First-principles data

[band alignment (HSE06, as a correction to r²SCAN+rVV10)] Sn2OIF (Cmme, orthorhombic), (021) face: minimum band offset relative to InP (HSE06) = 0.32 eV, HSE06 CBO vs. InP = 0.38 eV, HSE06 valence band offset (hole barrier) from InP = 0.32 eV